According to MACE-MPA-0+D3(BJ) (machine-learned potential), silicon at the indium position (site 2 of 5) in trigonal GaIn₅Se₆ (P3m1) (1 of 20 replaced) has a substitution energy E_sub of 0.7 eV. According to r2SCAN+SOC, zirconium at the strontium position (4-fold site) in tetragonal Mg₂Sr₃ (P4/mbm) (1 of 18 replaced) (remark: doubtful: it includes the strain energy of another functional's geometry) has a substitution energy E_sub of 2.2 eV. According to DFT (PBEsol), cadmium at the titanium position in L12 Pd₃Ti (1 of 8 replaced) has a substitution energy E_sub of 0.9 eV. According to r2SCAN meta-GGA, germanium at the antimony position in orthorhombic InBaSb (Pnma) (1 of 8 replaced) has a substitution energy E_sub of 1.0 eV. According to SevenNet-l3i5 (machine-learned potential), Ni substituting for Rh (12-fold site) in LaSc2Rh9 (C2/m) (1 in 27) has a substitution energy E_sub of 0.0 eV. At the SevenNet-0 (machine-learned potential) level, calcium at the sodium position (site 2 of 2) in tetragonal SnCdNa₂S₄ (I-4) (1 of 8 replaced) shows a substitution energy E_sub of -1.8 eV. At the r2SCAN meta-GGA level, gold at the tungsten position in orthorhombic AlWO₄ (Cmmm) (1 of 4 replaced) shows a substitution energy E_sub of 6.4 eV. According to WC, chlorine at the selenium position in hexagonal Y₂CSe (P6₃/mmc) (1 of 8 replaced) (remark: doubtful: it includes the strain energy of another functional's geometry) has a substitution energy E_sub of -0.5 eV. According to HSE06 hybrid DFT, germanium at the tin position (site 2 of 2) in tetragonal Sn₃Pd₁₂Nb (P4/mmm) (1 of 6 replaced) (remark: doubtful: it includes the strain energy of another functional's geometry) has a substitution energy E_sub of 0.7 eV. At the DFT-LDA level, Ge substituting for Bi (site 3 of 4) in ScBi4SbTe9 (Cm) (1 in 12) (remark: doubtful: it includes the strain energy of another functional's geometry) shows a substitution energy E_sub of 0.6 eV. At the DFT (PBEsol) level, scandium at the tantalum position in orthorhombic FeTaAs (Pnma) (1 of 8 replaced) shows a substitution energy E_sub of -1.3 eV. According to r2SCAN meta-GGA, cobalt at the tin position in Sr2PbO4-type SnCd₂O₄ (1 of 4 replaced) (remark: doubtful: two programs disagree under PBEsol) has a substitution energy E_sub of 3.0 eV. According to PET-OMAD-S (machine-learned potential), Ge substituting for Ga in MgPd2Ga (P63/mmc) (1 in 8) has a substitution energy E_sub of 0.1 eV. According to r2SCAN+rVV10, lead at the silver position (next to 3 Te) in hexagonal Ag₂Rb₂SeTe (P-6m2) (1 of 8 replaced) has a substitution energy E_sub of 1.4 eV. According to r2SCAN+D3(BJ), lutetium at the antimony position in tetradymite-type Sb₂SeTe₂ (1 of 14 replaced) has a substitution energy E_sub of -3.9 eV. According to DFT (PBEsol), cadmium at the aluminum position (next to 1 Al) in monoclinic Al₄Ca₅ (C2/m) (1 of 16 replaced) has a substitution energy E_sub of -0.2 eV. According to BEEF-vdW, lanthanum at the strontium position in tetragonal NbSrNO₂ (P4mm) (1 of 8 replaced) has a substitution energy E_sub of -0.5 eV. According to MACE-MPA-0 (machine-learned potential), lithium at the magnesium position (4-fold site) in hexagonal Ag₄YMg₆ (P-6m2) (1 of 18 replaced) has a substitution energy E_sub of 0.1 eV. According to HSE06 hybrid DFT, chromium at the indium position in wolframite-type NbInO₄ (1 of 4 replaced) has a substitution energy E_sub of -1.3 eV. According to HSE06 hybrid DFT, selenium at the tellurium position in hexagonal Y₄As₃Te (P6₃/mmc) (1 of 6 replaced) (remark: doubtful: it includes the strain energy of another functional's geometry) has a substitution energy E_sub of -0.6 eV. According to r2SCAN+rVV10, Ag substituting for Cu (6-fold site) in Ti3Cu3O (Fd-3m) (1 in 12) has a substitution energy E_sub of 0.7 eV. According to PET-OMAD-S (machine-learned potential), Sr substituting for Mg in MgMoN2 (P63/mmc) (1 in 8) has a substitution energy E_sub of 2.3 eV. At the vdW-DF-cx level, tantalum at the platinum position (site 1 of 2) in trigonal Pt₃VS₈ (P-3m1) (1 of 9 replaced) (remark: doubtful: it includes the strain energy of another functional's geometry) shows a substitution energy E_sub of -1.1 eV. According to PET-OMat-S (machine-learned potential), gallium at the aluminum position (site 1 of 2) in orthorhombic Al₃MoNb₁₂ (Pmmm) (1 of 6 replaced) has a substitution energy E_sub of 0.0 eV.